Simulation summary

With ωB97X-D3(BJ), we obtain for gaseous dmae⁺ (singlet, rearranged, cation of: 2-dimethylaminoethoxyl radical) a q_Hirshfeld(N) of 0.04 e and a q_Hirshfeld(O) of -0.23 e.
With DFT (r2SCAN), we obtain for D513 Cu2Al3(11-20) with one adsorbed O atom per cell (142 Å² surface cell) a mean Al-O bond length between added atoms and substrate of 1.76 angstrom and a mean Cu-O bond length between added atoms and substrate of 2.21 angstrom.
With PBE0-D3(BJ)//ωB97X-D3(BJ), we obtain for gaseous NiBr(NH2) (name: amidobromonickel) (remark: not checked against measurements) an electron affinity (vertical) of 1.92 eV, an electron affinity (adiabatic) of 1.96 eV and a negative-ion vertical detachment energy of 2.00 eV.
Calculations on ordered Si-for-N substitution (1 per 8 N sites) in AlN in P63mc (wurtzite structure, neutral Al8N7Si cell of symmetry P3m1, in shear on (10-10) along [-12-10], other stresses relaxed) with DFT (r2SCAN) yield a d(Al–N) of the most stretched bond at shear strain γ = 17.5% of 2.034 angstrom, a d(Al–N) of the most stretched bond at shear strain γ = 21% of 2.058 angstrom, a d(Al–N) of the most stretched bond at shear strain γ = 24.5% of 2.093 angstrom, a d(Al–N) of the most stretched bond at shear strain γ = 26.6% of 2.117 angstrom, a d(Al–N) of the most stretched bond at shear strain γ = 27.4% of 2.124 angstrom and a d(Al–N) of the most stretched bond at shear strain γ = 28% of 2.125 angstrom.
With DFT (r2SCAN), we obtain for the fcc Cu(111)/Os2Al3-type Ru2Al3(110) interface (listed from the bottom up, matched at 12:2 surface cells, strained by up to 2.6%, each crystal's close-packed rows turned from the last one's by 11°) (remark: this method missed its lab check; an idealized interface) a work of adhesion of Ru2Al3 on Cu of 3.00 J m-2.
Calculations on an isolated neutral Zn–Tc atom pair (lowest electronic state found, classical scattering by the repulsive part of the potential, by centre-of-mass energy) with scalar-relativistic LDA (remark: not checked against measurements) yield a momentum-transport cross section for collisions at 100 eV of 4.07 Å², a momentum-transport cross section for collisions at 300 eV of 2.54 Å², a momentum-transport cross section for collisions at 1000 eV of 1.41 Å² and a momentum-transport cross section for collisions at 3000 eV of 0.769 Å².
With PBEsol at r²SCAN's lattice, we obtain for the B_Si-S_O associate in alpha-quartz SiO2 (charge -1, C1 symmetry, local vibrational mode: the highest of 2, in a phonon gap) (remark: its lab check passed, but had no case like this) a mode frequency (harmonic) of 914 cm⁻¹.
With r²SCAN-D4/SMD//B3LYP-D4, we obtain for the cleavage of the Si-N bond in Si(NH2)2F-NHSiH3 (a Si3N4 model cluster) by aqueous F⁻ (6 further explicit waters, etchant at 1 mol/L, associative path) (remark: this method missed its lab check; the change with temperature is unreliable; probably overstates the barrier, as another protonated group would leave first; ωB97M-V's Si-N barriers are far below those from measured etch rates) a log10 of the Eyring rate constant per bond (s⁻¹) at 80 °C and 1 M etchant of 4.5.
With scalar-relativistic r²SCAN, we obtain for an isolated neutral N–O atom pair (lowest electronic state found, relative to the separate atoms) (remark: not checked against measurements) a pair interaction energy at an interatomic distance of 0.05 Å of 11573.7 eV, a pair interaction energy at an interatomic distance of 0.07 Å of 7406.7 eV, a pair interaction energy at an interatomic distance of 0.1 Å of 4436.8 eV, a pair interaction energy at an interatomic distance of 0.125 Å of 3121.5 eV, a pair interaction energy at an interatomic distance of 0.15 Å of 2289.1 eV and a pair interaction energy at an interatomic distance of 0.2 Å of 1344.5 eV.
Calculations on the gas-phase reaction CH3CH2OH + Si(NH2)(OSiH3)3 → NH3 + Si(OSiH3)3(OCH2CH3) (second reactant: a molecular model of an amino group on oxide; surface modeled: silicon oxynitride) with transition-state theory with Eckart tunneling on r²SCAN-D4//ωB97X-D3(BJ) (remark: not checked against measurements) yield a log10 k_HPL at 100 °C (k in cm³/molecule/s) of -23.9, a log10 k_HPL at 200 °C (k in cm³/molecule/s) of -22.4, a log10 k_HPL at 300 °C (k in cm³/molecule/s) of -21.4 and a log10 k_HPL at 400 °C (k in cm³/molecule/s) of -20.7.
Calculations on Al-doped anatase TiO2 with 2 Al substituting for Ti and 1 oxygen vacancy per 8 formula units (lowest arrangement found, (101) film at 0% biaxial strain, space group P-1, the ideal anatase cell's axes, single domain at 0 K and fixed strain) with DFT (LDA) (remark: the same calculation in r2SCAN+rVV10 missed its lab check; the anatase cell is partly reconstructed; for one orientation of the dopants; its symmetry isn't settled) yield a smallest principal value of the zero-frequency dielectric tensor of 14.9, a second-largest principal static dielectric constant of 19.2 and an ε_static (largest eigenvalue) of 21.9.
With DFT (r2SCAN), we obtain for substitutional Ti on the Sc site at the Σ5 (210)[001] symmetric tilt grain boundary in L1₂-ordered Al3Sc (substituting on the most open Sc site, one solute atom per 1.12 nm²) (remark: not checked against measurements) a solute binding energy relative to a substitutional site in bulk Al3Sc, negative if bound of 0.62 eV.